With SevenNet-0 (machine-learned potential), we obtain for Ce$_2$ZrS$_6$ (P$\bar{3}$m1, #164) a volume of 22.6 Å³/atom.
With GGA-PBEsol, we obtain for Cs$_2$GeI$_6$ (Fm$\bar{3}$m, #225) (-3.6% uniaxial strain along [110]) (remark: without LO-TO splitting) a highest zone-center phonon frequency of 167 cm-1.